Simulation summary

crystal  space group  case  method  remark  result
CdN6  C2  at 5 GPa  DFT-r2SCAN  doubtful: two programs disagree under PBEsol  lattice constant b 5.016 Å; shortest distance from Cd to its first shell of neighbours 2.189 Å; longest distance from Cd to its first shell of neighbours 2.466 Å; change in volume -17.48 %
MgCdTe2  I-42d  -  DFT-PBEsol  -  elastic constant C33 49.24 GPa; elastic constant C44 17.71 GPa; Poisson's ratio (Hill average) 0.352; longitudinal speed of sound in a polycrystal 3.394 km/s; transverse speed of sound in a polycrystal 1.621 km/s; elastic Debye temperature 167.8 K
Ga2Ag3Ca  Cmmm, No. 65  (001) biaxial strain, ε = -2%  rev-vdW-DF2  doubtful  energy relative to the unstrained cell 6.091 meV/atom
CuSiO3  Pmma  +1% biaxial strain in the (001) plane, other dimensions held  RS-DDH  not the ground state  magnetic moment 0.20 μB/atom
Zn3HgMg2S6  P3m1, No. 156  -  r2SCAN+rVV10  -  electron effective mass 0.21 m_e
ZrLi2Cl6  R-3, No. 148  -  HSE06+D3  -  lowest optical phonon at the zone centre (negative if imaginary) 88.53 cm⁻¹
ordered Ta0.5Nb0.5C  R3m, No. 160  -  SevenNet-0 (machine-learned potential)  -  formation energy -0.45 eV/atom
Ta2SrS5O  Cm, No. 8  under uniaxial strain of +2% in the [001] direction  r2SCAN+rVV10  -  computed smallest direct gap 1.578 eV